Simulation summary

r2SCAN ΔSCF on r2SCAN+rVV10 geometries predicts that a surface Co atom (bonded to H and 9 Co; level with the adsorbate-free surface's top heavy atom; one of 2 alike) beside reacted PH3 (split into PH2 (on Co) and H (on Co)) on bare Co(0001) (coverage 1.19 per nm²) (remark: its lab check passed, but had no case like this; other products may be lower; about the mean of a spin-split line) has a XPS chemical shift of Co 2p3/2 from the substrate component of -0.03 eV, an initial-state contribution to the substrate-referenced cobalt 2p3/2 binding-energy shift of -0.05 eV and a final-state relaxation term in BE(Co 2p3/2) − BE(substrate Co 2p3/2) of 0.02 eV. RPBE ΔSCF on r2SCAN+rVV10 geometries predicts that a surface Co atom (bonded to 7 Si, and to Si of the adsorbate; 0.5 Å below the adsorbate-free surface's top heavy atom; one of 2 alike) beside reacted Si2H6 (split into SiH3 (on Co) and SiH3 (on Co and Si)) on (111)-oriented CoSi2 with a bare surface ending in the atomic planes Si, Co, Si (adsorbed at a surface density of 0.91 × 10¹⁴ per cm²) (remark: its lab check passed, but had no case like this; other products may be lower) has a XPS chemical shift of Co 2p3/2 from the substrate component of -0.02 eV.